When WTa2S5Te in #8 is calculated with rVV10, the V/N is 21.1 Å³/atom. We ran PET-OMat-S (machine-learned potential) on ordered SnGe1.5Si0.5N4 in #160 (uniaxial [0001] strain of -1.5%) and found that its V/N is 11.0 Å³/atom. When ScHfZnSn in P4mm is calculated with DFT-r2SCAN, the V/N is 20.0 Å³/atom. We ran LAK on HfNb2C3 in #164 and found that its V/N is 12.0 Å³/atom. We ran SevenNet-l3i5 (machine-learned potential) on ZnPb2Sn2Te5 in Imm2 and found that its V/N is 32.2 Å³/atom. We ran HISS on SrAgO2 in #123 (uniaxial [001] strain of +0.8%) and found that its V/N is 14.7 Å³/atom. When ZrZn5 in #10 is calculated with DFT-HSE06, the V/N is 16.2 Å³/atom. When Pb3HgSe3Te in #160 is calculated with DFT-HSE06, the V/N is 28.9 Å³/atom. We ran DFT-r2SCAN on ordered AlP0.75As0.25 in #121 (uniaxial [001] strain of -1.2%) and found that its V/N is 21.0 Å³/atom. When ordered In0.5Al0.5BN2 in #82 is calculated with DFT-r2SCAN, the V/N is 8.8 Å³/atom. We ran rVV10 on ZrSn2Se4Te2 in #156 ((0001)-plane biaxial strain: +0.75%) and found that its V/N is 28.9 Å³/atom. We ran DFT-r2SCAN on LuTaS4 in #15 and found that its V/N is 21.0 Å³/atom.